Simulation summary

We ran PBEsol on tetragonal GaZr$_3$Hf$_2$ in P4/mmm, no. 123 and found that its density of states within about 0.2 eV of the Fermi level is 1.151 states/eV per atom, its shear modulus (Hill average) is 41.24 GPa, its Young's modulus (Hill average) is 109.6 GPa, its elastic constant C11 is 167.4 GPa, its elastic constant C12 is 51.28 GPa and its elastic constant C13 is 96.76 GPa.

When monoclinic Lu$_2$YF$_3$Br$_6$ in C2/m, no. 12 is calculated with HSE06+D3(BJ), the calculated band gap is 4.84 eV.

We ran r2SCAN on hexagonal CaBa$_2$Cl$_6$ in P$\bar{6}$2m, no. 189 (lattice parameters set to Ba$_2$SrCl$_6$ values) and found that its mean distance to the nearest neighbour is 3.096 Å and its mean distance from the Ca site to its 9 nearest neighbours is 3.061 Å.

We ran HSE12s+SOC on hexagonal NiTaSi in P$\bar{6}$2m, no. 189 and found that its calculated band gap is 0.00 eV.

When CdGa2SnO6 in P-3m1 is calculated with r2SCAN+D3(BJ), the lowest optical phonon at the zone centre (negative if imaginary) is 55.15 cm⁻¹.

When tetragonal Au$_8$Cr in I4/mmm, no. 139 is calculated with PBEsol, the density of states within about 0.2 eV of the Fermi level is 0.367 states/eV per atom, the spin polarisation near the Fermi level is -3.57 %, the shear modulus (Hill average) is 26.45 GPa, the Young's modulus (Hill average) is 75.38 GPa, the elastic constant C11 is 207.2 GPa and the elastic constant C12 is 139.4 GPa.

When trigonal Zn$_3$Pb$_3$Se$_5$Te in P3m1, no. 156 is calculated with PBEsol, the hole mass (harmonic mean over directions) is 0.634 m_e.

We ran r2SCAN on cubic Co$_4$Nb$_3$TaGe$_4$ in P$\bar{4}$3m, no. 215 and found that its mean electronic relative permittivity is 19.85, its long-wavelength refractive index (mean over directions) is 4.456 and its birefringence (extraordinary less ordinary index) is 0.000.

When monoclinic ZnH$_4$O$_2$Br$_2$ in C2/m, no. 12 is calculated with PBEsol (remark: without LO-TO splitting), the highest zone-center phonon is 3399 cm⁻¹.

When triclinic TeSe$_3$O in P1, no. 1 is calculated with MACE-MPA-0 (machine-learned potential), the formation energy is -0.28 eV per atom.

When rhombohedral InCuGe$_2$O$_6$ in R3, no. 146 is calculated with HSE06, the volume is 10.0 Å³ per atom.

We ran MACE-MPA-0+D3(BJ) (machine-learned potential) on hexagonal Ca$_3$BSbO$_3$ in P6$_3$/mmc, no. 194 (remark: without LO-TO splitting) and found that its highest zone-center phonon is 1248 cm⁻¹.

When RbKAg2Se2 in P-3m1 is calculated with optPBE-vdW, the bulk modulus is 28 GPa.

We ran MACE-MPA-0 (machine-learned potential) on η-AuSn4 in Ccce (+3% uniaxial strain along [100], other dimensions held) (remark: without LO-TO splitting) and found that its highest zone-center phonon is 114 cm⁻¹.

When 3R-MoSe$_2$ (+2.4% (0001) biaxial strain) is calculated with r2SCAN+rVV10, the energy relative to the unstrained cell is 15.72 meV/atom and the mean in-plane stress, positive in tension is 4.928 GPa.

We ran PBEsol on WC-type TaN and found that its lowest optical phonon at the zone centre (negative if imaginary) is 532.5 cm⁻¹.

When TaIrZn in Imm2 (on the lattice of TaIrAu) is calculated with SOGGA, the density of states within about 0.2 eV of the Fermi level is 0.756 states/eV per atom, the mean Fermi velocity is 3.561 10⁵ m/s, the Drude plasma energy (mean over directions) is 4.369 eV and the resistivity times mean free path, ρλ (mean over directions) is 10.65 10⁻¹⁶ Ω m².

When trigonal SnHf$_3$S$_8$ in P$\bar{3}$m1, no. 164 is calculated with rVV10, the volume is 23.1 Å³ per atom.

We ran rSCAN on rhombohedral AlYH$_6$ in R$\bar{3}$m, no. 166 and found that its calculated band gap is 0.00 eV.

When cubic SrMg$_2$ in Fd$\bar{3}$m, no. 227 is calculated with PBEsol (remark: doubtful), the density of states within about 0.2 eV of the Fermi level is 0.806 states/eV per atom.

When orthorhombic NiCu$_2$Y$_6$Mg$_3$ in Cmmm, no. 65 ((010) in-plane biaxial strain of +1%, no out-of-plane cell relaxation) is calculated with r2SCAN, the density of states within about 0.4 eV of the Fermi level is 0.705 states/eV per atom, the energy relative to the unstrained cell is 1.647 meV/atom and the mean in-plane stress, positive in tension is 1.112 GPa.

When rhombohedral Sn$_2$Zn$_2$MgSe$_5$ in R3m, no. 160 is calculated with r2SCAN, the density is 5.831 g/cm³, the mean distance to the nearest neighbour is 2.778 Å, the lattice constant a is 3.963 Å, the lattice constant c is 49.45 Å and the mean distance from the Zn site to its 6 nearest neighbours is 2.722 Å.

We ran PBEsol on tetragonal AgLiSO$_4$ in I$\bar{4}$, no. 82 and found that its electron effective mass is 0.61 electron masses.

When PtCuZn4 in C2/m is calculated with r2SCAN+D3(BJ)-ATM, the density of states within about 0.2 eV of the Fermi level is 0.280 states/eV per atom.